Crystal; Space group; Theory; Elastic tensor component C11 [GPa]; Elastic tensor component C12 [GPa]; Elastic tensor component C13 [GPa]; Elastic tensor component C33 [GPa]; Elastic tensor component C44 [GPa]; Elastic tensor component C66 [GPa]
tetragonal Sc₅Ge₂Bi; I4/mcm, #140; r2SCAN meta-GGA; 146; 26.2; 58.1; 112; 56.9; 41.1